First-principles data

- SrAu6Ga2 (space group C2/m): r2SCAN meta-GGA volume 20.7 Å³ per atom
- Ag2GaS3 (space group Imm2): r2SCAN meta-GGA mean Bader charge (Ag) 0.49 e, mean Bader charge (Ga) 1.31 e, mean Bader charge (S) -0.76 e
- Nb4W4Mo3 (space group C2/m): r2SCAN meta-GGA (remark: metallic, and in good metals electrons carry most of the heat) bulk over shear modulus 2.49, longitudinal sound speed 5.50 km/s, transverse sound speed 2.82 km/s, mean sound speed 3.15 km/s, Debye temperature 369 K, minimum lattice thermal conductivity 0.96 W/(m K)
- Ba2Ni3As4 (space group Fmmm): r2SCAN meta-GGA states at the Fermi level per eV per atom of its element (Ba 5d) 0.28, states at the Fermi level per eV per atom of its element (Ni 3d) 0.71, states at the Fermi level per eV per atom of its element (As 4s) 0.010, states at the Fermi level per eV per atom of its element (As 4p) 0.42
- AuZnIn2 (space group Amm2): r2SCAN meta-GGA absorption of a small sphere in water (400 to 700 nm) 7.2 μm²/μm³, absorption of a small sphere in water (700 to 1350 nm) 2.0 μm²/μm³
- VCo4Zn3 (space group I4/mmm): r2SCAN meta-GGA magnetic moment 0.00 μB per atom
- C3H14N2O11S2U (space group P-1): r²SCAN+rVV10 hole mass (at 2° from c) 3.7 m_e, hole mass (at 12° from [110]) 40 m_e
- PdSe4S2Br2 (space group P-1): HSE06 hybrid DFT calculated least direct gap 1.77 eV, calculated band gap with spin-orbit coupling 1.76 eV
- Sr2YbReO6 (space group Fm-3m): r2SCAN meta-GGA reflectance (450 nm) 11 %, reflectance (550 nm) 10 %, reflectance (633 nm) 8 %, reflectance (650 nm) 9 %
- Fr2PS5 (space group P-1): r²SCAN+rVV10 electrons per atom (filled shells, P 3p) 2.8, electrons per atom (filled shells, S 3p) 4.6, band centre from the valence band top (filled shells, S 3p) -2.36 eV
- C14H14MnN2O5S2 (space group C2/c): r²SCAN+rVV10 magnetisation 0.15 T
- TlBF4 (space group Pnma): r2SCAN meta-GGA electrons per atom (filled shells, F 2p) 5.5, band centre from the valence band top (filled shells, F 2p) -3.17 eV
- Bi2ZnTiO6 (space group Cm): r²SCAN+rVV10 bulk over shear modulus 2.16, longitudinal sound speed 4.13 km/s, transverse sound speed 2.21 km/s, mean sound speed 2.47 km/s, Debye temperature 308 K, minimum lattice thermal conductivity 0.84 W/(m K)
- LaIn2AlSe6 (space group C2/c): r²SCAN+rVV10 shifted to the HSE06 gap calculated onset above band gap 0.10 eV, onset of direct absorption at 10 per μm 2.64 eV, direct absorption at 589 nm 0.00 per μm, efficiency of an ideal solar cell 0.5 μm thick by direct absorption 16.8 %
- BaEuPBr (space group R3m): r²SCAN+rVV10 states at the Fermi level per eV per atom of its element (Ba 5d) 0.028, states at the Fermi level per eV per atom of its element (Eu 5d) 0.023, states at the Fermi level per eV per atom of its element (Eu 4f) 1.50, states at the Fermi level per eV per atom of its element (P 3p) 0.021, states at the Fermi level per eV per atom of its element (Br 4p) 0.005
- ThRu4P12 (space group Im-3): r2SCAN meta-GGA field gradient Vzz (Th) 0.00 ×10²¹ V/m², field gradient Vzz (Ru) 3.38 ×10²¹ V/m², field gradient's asymmetry (Ru) 0.00, quadrupole coupling size (Ru) 37.6 MHz, highest NQR line (Ru) 11.3 MHz, field gradient Vzz (P) -6.68 ×10²¹ V/m²
- KPbSb (space group P63mc): r²SCAN+rVV10 shifted to the HSE06 gap refractive index at 589 nm (across c) 4.85, refractive index at 589 nm (along c) 2.91
- Ti4Fe2O (space group Fd-3m): r2SCAN meta-GGA unscreened plasma energy of free electrons 1.46 eV, lowest plasmon 14.95 eV, sunlight absorbed by an opaque piece 43 %, daylight through a 10 nm film 21 %, mean interband ε2 from 800 to 2500 nm 44
- Zr2NiGeSi (space group C2/m): r2SCAN meta-GGA field gradient Vzz (Ni) 2.20 ×10²¹ V/m², field gradient's asymmetry (Ni) 0.46, quadrupole coupling size (Ni) 8.61 MHz, highest NQR line (Ni) 4.45 MHz, field gradient Vzz (Ge) 8.37 ×10²¹ V/m², field gradient's asymmetry (Ge) 0.29
- Ba2MgAu3Sb4 (space group P-4m2): r²SCAN+rVV10 volume 26.9 Å³ per atom
- TiTaCrRh (space group P4mm): r2SCAN meta-GGA nearest neighbours (Ta–Cr) 2.62 Å, nearest neighbours (Ti–Cr) 2.62 Å, nearest neighbours (Ti–Rh) 2.70 Å
- C4H2F2N2O3 (space group P212121): r²SCAN+rVV10 electrons per atom (filled shells, C 2p) 1.8, band centre from the valence band top (filled shells, C 2p) -6.69 eV, electrons per atom (filled shells, H 1s) 0.5, band centre from the valence band top (filled shells, H 1s) -7.57 eV, electrons per atom (filled shells, O 2p) 4.6, band centre from the valence band top (filled shells, O 2p) -2.97 eV
- KBiO3 (space group Pn-3): r2SCAN meta-GGA bulk modulus 65 GPa
- MgPdIn (space group Pnma): r2SCAN meta-GGA states at the Fermi level per eV per atom of its element (Pd 4d) 0.15, states at the Fermi level per eV per atom of its element (In 5s) 0.083, states at the Fermi level per eV per atom of its element (In 5p) 0.51